Simulation summary

When Na<sub>5</sub>Cl<sub>3</sub>Br<sub>2</sub>(001) surface (space group No. 12) (12.8 Å thin film) is calculated with DFT (PBEsol), the calculated band gap is 4.47 eV. We ran AM05 on B20 NiSi and found that its density of states within about 0.2 eV of the Fermi level is 0.346 states/eV per atom. In the lab, GaCl3 (phase not stated) shows a formation enthalpy of -524.7 kJ/mol (298 K). We ran PBE+D3(BJ) on gallium chloride (GaCl<sub>3</sub>) (space group No. 12) and found that its energy of formation is -1.19 eV per atom. We ran r2SCAN meta-GGA on D022 Al<sub>3</sub>Ti(100) surface (space group No. 139) (9.5 Å thin film) and found that its density of states within about 0.2 eV of the Fermi level is 0.634 states/eV per atom. When a (11-20)-oriented surface of magnesium cadmium telluride (MgCdTe<sub>2</sub>) (space group No. 160) (9.3 Å thin film) is calculated with DFT (PBEsol), the ionization potential is 5.63 eV. We ran DFT (PBE) on Ni<sub>Fe</sub> in bcc Fe (dopant: Ni, 6.25%) and found that its lattice constant a is 2.846 Å, its mean distance from the doped site to its 8 nearest neighbours is 2.471 Å and its change in volume per atom is 1.589 %. When a (110) film of HfC (about 10 Å thick, with Zr for the outermost Hf) is calculated with DFT (PBEsol), the density of states within about 0.2 eV of the Fermi level is 0.330 states/eV per atom. When Sr<sub>2</sub>Li<sub>2</sub>CTe(100) surface (space group No. 31) (6.2 Å thin film) is calculated with DFT (PBEsol), the electron affinity is 2.90 eV. We ran PBE+D3(BJ) on SiGeN<sub>2</sub>O (space group No. 4) (remark: doubtful: it includes the strain energy of another functional's geometry) and found that its energy of mixing from Si2N2O and Ge2N2O in the Cmc21 structure is 2.992 meV/atom. When PbMgSSe(11-20) surface (space group No. 160) (4.0 Å thin film) is calculated with PBE0@PBE, the calculated smallest direct gap is 4.188 eV. When V<sub>Nb</sub><sup>0</sup> in B-Nb<sub>2</sub>O<sub>5</sub> (28-atom host supercell, O-rich regime) is calculated with revTPSS (remark: doubtful: it includes the strain energy of another functional's geometry), the defect formation energy is 7.37 eV. When Nb<sub>Mo</sub><sup>0</sup> in molybdenum niobium nitride (MoNbN<sub>2</sub>) (space group No. 187) (pure-element reservoirs, 36-atom supercell) is calculated with DFT (PBEsol) (remark: doubtful: it includes the strain energy of another functional's geometry), the defect formation energy is -2.44 eV. We ran PBE+D3(BJ) on a two-dimensional crystal of chromium bromide (CrBr<sub>2</sub>) (space group No. 12) (1-layer-thick film) (remark: not the ground state) and found that its cleavage energy is 0.25 J/m². When Si<sub>As</sub> (8-fold site) in yttrium copper arsenide (YCuAs<sub>2</sub>) (space group No. 129) (1 of 16 replaced) is calculated with MS2, the density of states within about 0.4 eV of the Fermi level is 0.190 states/eV per atom. When a neutral O interstitial in Sr3Al3Si2TaO14 (space group P321) (46-atom cell) is calculated with DFT (PBEsol), the largest shift of a host atom is 0.534 Å. We ran PBE+D3(BJ) on a two-dimensional crystal of Sb<sub>4</sub>Se<sub>3</sub>Te<sub>3</sub> (space group No. 6) (2 monolayers) and found that its mean distance to the nearest neighbour is 2.771 Å, its height between the outermost atoms is 24.23 Å and its mean spacing of the layers is 12.39 Å.